Task: estimate the HSE06 on r2SCAN geometries result for a Ga atom (bonded to 6 O; 3.56 Å from the defect) at interstitial H (charge -1; as H on metal; nearest metals Zn at 1.7 Å, Ga at 1.7 Å, Zn at 2.5 Å, Ga at 2.9 Å and Ga at 3.1 Å) in amorphous ternary oxide containing gallium and zinc in a mole ratio of 5 to 1 (remark: such values missed their lab check; a learned potential made the glass; usually not the lowest form at this charge).
Answer: ⁷¹Ga QCC (C_Q) 21.6 MHz

Q: What does r2SCAN give for a Ga atom (bonded to 5 O; 3.06 Å from the defect) at an O vacancy holding one H (charge +1; as H on metal; the missing O was bonded to 1 In and 2 Ga; nearest metals Ga at 2.0 Å, In at 2.1 Å, Ga at 3.0 Å, Ga at 3.1 Å and Ga at 3.6 Å) in amorphous In-Ga oxide (In:Ga = 1:5) (remark: such values missed their lab check; a learned potential made the glass)?
A: The ⁷¹Ga QCC (C_Q) is -22.4 MHz and the quadrupolar asymmetry is 0.65.